Calculated properties

crystal; space group; case; functional; result
Y2NiSn2; C2/m, no. 12; 119Sn nuclear gamma resonance (NGR) spectrum; r2SCAN; average isomer shift relative to CaSnO3 or SnO2 1.76 mm/s
Rb4Y3InO8; R-3m, no. 166; -; r2SCAN; "distance to the convex hull 23 meV atom⁻¹; cohesive energy (E_coh) 5.16 eV per atom; D_calc 5.29 g/cm³"
Mo4Al17; C2/c, no. 15; -; r2SCAN; DOS(EF) 0.24 per eV per atom
Rb2PtI5; Cmmm, no. 65; -; r2SCAN+rVV10; "real dielectric function ε1(633 nm) 6.5; imaginary dielectric function ε2(633 nm) 2.3"
Sr2CuRuO6; Cm, no. 8; -; r2SCAN; "rigidity modulus 51.9 GPa; E 139 GPa; transverse contraction ratio 0.34; D_calc 6.08 g/cm³; B 147 GPa; universal anisotropy 1.1"
CsSrUCl6; P-31c, no. 163; -; r2SCAN+U; "modulus of the U atomic spin moment with SO coupling 2.62 μB; total ms (with SOC) 2.90 μB per formula unit"
cubic antiperovskite Mg3PN; -; -; r2SCAN; "EFG tensor eigenvalue Vzz for Mg -4.98 ×10²¹ V/m²; ηQ(Mg) 0.00; Mg quadrupolar coupling constant CQ (absolute value) 24.0 MHz; position of the highest-frequency peak in the magnesium NQR spectrum 7.20 MHz; EFG tensor eigenvalue Vzz for P 0.00 ×10²¹ V/m²; EFG tensor eigenvalue Vzz for N 0.00 ×10²¹ V/m²"
LiU2PuS4; P2/m, no. 10; -; r2SCAN; "mean Bader atomic volume of lithium 4.0 Å^3; mean Bader atomic volume of uranium 21.4 Å^3; mean Bader atomic volume of plutonium 20.7 Å^3; mean Bader atomic volume of sulfur 26.6 Å^3"